First-principles data

Within PBE, the silver sesquioxide(010) surface (No. 43) (12.9-Å-thick slab) is found to have a mean NN distance of 1.992 angstrom, a slab thickness between the outermost nuclei of 11.69 angstrom and a shortest interatomic distance of 1.963 angstrom. the ordered SnS0.5Se0.5(100) surface (No. 31) (8.2-Å-thick slab) was studied in HSE06@PBE, where its ionization potential (IP) equals 5.45 eV. Within LDA, the baddeleyite-type NbNO(001) surface (7.6-Å-thick slab) is found to have an electron affinity (EA) of 5.56 eV. Within LDA, the HfNbN2(11-20) surface (No. 164) (7.5-Å-thick slab) is found to have a surface energy γ of 3.03 J/m². Within HSE06, a neutral vacant oxygen site (next to 1 Ti) in lead zirconate titanate 50/50 (No. 99) (simulation box of 30 atoms) is found to have a calculated widest band gap in the vicinity of the Fermi level of 1.754 eV and a calculated occupied-unoccupied gap of 1.343 eV. Within r2SCAN, cristobalite-type germanium(IV) oxide (No. 92) is found to have a C44 of 46.69 GPa. NiPt2Fe3 (C2/m) was studied in EAM (force field), where its atomic volume equals 11.9 Å^3/atom. Within PBE, platinum replacing palladium in Fe3CoPdNi (No. 38) (25% Pt doping) is found to have a unit-cell edge length a of 3.608 angstrom, a b of 3.718 angstrom, a cell length c of 10.93 angstrom, a doped-site bond distance d_avg, averaged over the 12 nearest neighbours of 2.611 angstrom and a change in average atomic volume of 0.093 %. Within LDA, As2SSeCl2 (No. 11) is found to have an average electron effective mass of 0.41 m₀. Within r2SCAN, the CaLaCd2(110) surface (No. 225) (8.1-Å-thick slab) is found to have a workfunction of 3.27 eV. Within optB88-vdW, molybdenum replacing tungsten in WSnS2Se2 (No. 156) (1/4 substitution) (remark: doubtful: it includes the strain energy of another functional's geometry) is found to have a ΔE_sub of -0.36 eV. A neutral hydrogen interstitial in Nb2AlC MAX phase (32-atom host supercell, chemical potentials taken from the elemental phases) was studied in RPBE (remark: doubtful: it includes the strain energy of another functional's geometry), where its formation energy E_f equals 0.23 eV. Within SevenNet-0 (machine-learned potential), neutral zirconium on the germanium site (site 1 of 2) in HfZrGe2O8 (No. 82) (24-atom host supercell, chemical potentials taken from the elemental phases) is found to have a formation energy E_f of -4.31 eV. In5GaAs6 (No. 8) was studied in PET-OMat-S (machine-learned potential) (remark: without LO-TO splitting), where its highest-frequency Γ mode without LO–TO splitting equals 221 cm⁻¹. Within PET-MAD-S 1.6 (machine-learned potential), a neutral hydrogen interstitial in lonsdaleite elemental silicon (36-atom host supercell, chemical potentials taken from the elemental phases) is found to have a formation energy E_f of 1.21 eV. Within PBEsol, the (110) surface of KBiS2 (P4/mmm) (17.8 Å film) is found to have an electron affinity (EA) of 4.20 eV. Within AM05, a neutral hydrogen interstitial in ordered MgS0.25Te0.75 (No. 156) (simulation box of 32 atoms) is found to have a calculated widest band gap in the vicinity of the Fermi level of 0.677 eV and a calculated occupied-unoccupied gap of 0.339 eV. Within PBE, zinc replacing indium in ordered Al0.5In0.5 (No. 166) (1/16 substitution) (remark: doubtful) is found to have a cell length c of 14.74 angstrom and a change in average atomic volume of -1.633 %. CoN (F-43m) was studied in PW91, where its calculated Eg equals 0.00 eV. the MgCdZn2O4(010) surface (No. 38) (12.0-Å-thick slab) was studied in PBE, where its surface energy γ equals 2.17 J/m². Within PBEsol, oxygen replacing nitrogen (site 4 of 6) in ordered Sc0.5In0.5N (No. 156) (1/18 substitution) is found to have a unit-cell edge length a of 3.237 angstrom, a cell length c of 15.71 angstrom, a doped-site bond distance d_avg, averaged over the 6 nearest neighbours of 2.341 angstrom and a change in average atomic volume of 0.330 %. A neutral Zn vacancy in Mg2CdZnO4 (Cm) (32-atom cell) was studied in PBE, where its net spin magnetisation per cell equals 2 μB and its maximum local spin moment equals 0.381 μB. the CaGaGeH(11-20) surface (No. 156) (10.4-Å-thick slab) was studied in PBE0@PBE, where its calculated Eg equals 1.53 eV. CaH2O2 (P-3m1) was studied in HSE06@PBE, where its calculated Eg equals 6.01 eV.